Neutral Hg on the Te site (Hg_Te) (next to 3 Cd and 1 Hg) in HgCd4S3Te2 in Cm, No. 8 (30-atom simulation cell, with respect to the elemental phases) was studied in DFT-r2SCAN, where its defect formation enthalpy ΔH_f equals 1.95 eV. The (100) surface of Fe2Co3Ni4 in C2/m (10.0 Å film) was studied in DFT-HSE06, where its electronic density of states near the Fermi level (within about 0.2 eV) equals 0.205 states/eV per atom, its degree of spin polarisation around E_F equals 10.61 % and its maximum atom-resolved spin moment equals 3.341 μ_B. Within DFT-PBEsol, SnAg2Ba2 in C2/c, No. 15 (remark: without LO-TO splitting) is found to have a highest Γ-point phonon frequency of 123 cm^-1. Within DFT (LDA), a neutral As vacancy (site 1 of 2) in Ga6PAs5 in P31m (36-atom cell) (remark: doubtful) is found to have a total spin moment m_s of the cell of 0.000 μ_B and a maximum atom-resolved spin moment of 0.000 μ_B. Within DFT (LDA), PdZn3Pu2 in R-3m, No. 166 (remark: not the ground state) is found to have a total magnetic moment per atom of 1.81 μB/atom. Pb2MgI6 in C2/m, No. 12 was studied in rVV10, where its theoretical energy band gap equals 2.27 eV. B at the Ga position (B_Ga) (site 2 of 2) in Ga4CaO7 in C2/c, No. 15 (1/16 substitution) was studied in BEEF-vdW, where its theoretical maximum gap around the Fermi energy equals 2.922 eV and its theoretical energy of the lowest unoccupied state relative to the highest occupied state equals 2.922 eV. Within HSE06+D3(BJ), a neutral Se vacancy (site 1 of 4) in Hf3Se4Te2 in P3m1 (36-atom cell) is found to have an electronic density of states near the Fermi level (within about 0.4 eV) of 0.177 states/eV per atom. Cl at the Se position (Cl_Se) (site 4 of 6) in CaAsSe3 in P1, No. 1 (1/18 substitution) was studied in DFT-r2SCAN (remark: doubtful: the cell, or its vacuum, may be too small for this result), where its ⟨d_NN⟩ (dopant site, 6-fold coordination) equals 3.147 Å. Mg8LaAg4 in I4/mmm was studied in r2SCAN+rVV10, where its electronic density of states near the Fermi level (within about 0.4 eV) equals 0.493 states/eV per atom. A neutral Pt vacancy (site 1 of 2) in Y4RuPt3 in P4/mmm (32-atom cell, from the pure elements) was studied in vdW-DF2 (remark: doubtful: it includes the strain energy of another functional's geometry), where its defect formation enthalpy ΔH_f equals 2.22 eV. the ordered RbCl0.8I0.2(100) surface in C2/m, No. 12 (20.5-Å-thick slab) was studied in DFT-r2SCAN, where its ionization energy equals 4.59 eV. Sn2CdI6 in C2/m, No. 12 was studied in rVV10, where its theoretical maximum gap around the Fermi energy equals 1.299 eV and its theoretical energy of the lowest unoccupied state relative to the highest occupied state equals 1.299 eV. Within SevenNet-l3i5 (machine-learned potential), MgAg2SnTeSe3 in Cm is found to have a v_t (polycrystal) of 1.533 km/s and a Debye characteristic temperature from elastic data of 165.9 K. Zn2Pt2La in I4/mmm, No. 139 was studied in DFT-r2SCAN, where its electronic density of states near the Fermi level (within about 0.2 eV) equals 0.427 states/eV per atom. Neutral interstitial Pt (Pt_i) in Ga3Pt4Sr2As in C222, No. 21 (30-atom simulation cell, with respect to the elemental phases) was studied in MS1 (remark: doubtful: it includes the strain energy of another functional's geometry), where its defect formation enthalpy ΔH_f equals 1.25 eV.